We ran Tersoff (force field) on Ge3Si (R3m) (-2.25% isotropic strain within the (0001) plane) and found that its strain energy per atom is 13.92 meV per atom and its mean in-plane stress (negative in compression) is -4.656 GPa.
We ran PBEsol+D3(BJ) on red HgI2 and found that its electron effective mass m* is 0.15 m0. When HgI2 (phase not stated) is measured, the electron mass is 0.37 m_e (single crystal, in the basal plane, 1.2 K, cyclotron resonance).
We ran SevenNet-l3i5 (machine-learned potential) on Ga6AlP3As4 (R3m) (+1% isotropic strain within the (0001) plane) and found that its strain energy per atom is 1.915 meV per atom and its mean in-plane stress (negative in compression) is 1.349 GPa.
We ran PBEsol on NbAg intermetallic (P4/mmm) ((001)-plane biaxial strain: +3%, cell clamped out of plane) and found that its electronic density of states near the Fermi level (within about 0.2 eV) is 1.041 states/eV per atom, its Fermi velocity averaged over the Fermi surface is 5.015 10⁵ m/s, its strain energy per atom is 30.77 meV per atom and its mean in-plane stress (negative in compression) is 9.217 GPa.
When the yttrium scandium nitride YSc2N3 (Immm) (under 8 GPa pressure) is calculated with PBE, the atomic volume is 12 Å3/atom.
We ran PBEsol on Ge11C (Cm) and found that its ΔHf is 0.2 eV atom⁻¹.
We ran r2SCAN on Ta5W2C7 (R-3m) (at 5 GPa) and found that its ΔV/V0 is -1.382 %.
We ran PET-OMat-S (machine-learned potential) on cubic perovskite CsCdF3 (Pm-3m) (-2% biaxial strain in the (001) plane) and found that its strain energy per atom is 5.200 meV per atom and its mean in-plane stress (negative in compression) is -2.290 GPa.